Calculated properties

triclinic ordered Sn0.125Ge0.875Se0.125Te0.875 (space group P1), V_Te^0 defect (site 2 of 7), supercell size: 32 atoms, reference: pure elements | HSE06 hybrid DFT (remark: doubtful: it includes the strain energy of another functional's geometry) | defect formation energy: 1.68 eV
elpasolite Cs2NaYCl6, V_Cs^0 defect, supercell size: 30 atoms, reference: pure elements | MACE-MPA-0 (machine-learned potential) | defect formation energy: 4.18 eV
orthorhombic Sc2PbZrO6 (space group Pmn2_1), V_Pb^0 defect, supercell size: 40 atoms, reference: pure elements | BEEF-vdW (remark: doubtful: it includes the strain energy of another functional's geometry) | defect formation energy: 2.92 eV
cubic TiNb15 (space group Pm-3m), V_Nb^0 defect (site 3 of 4), supercell size: 32 atoms, chemical potential limit: Ti-rich | r2SCAN meta-GGA | defect formation energy: 2.45 eV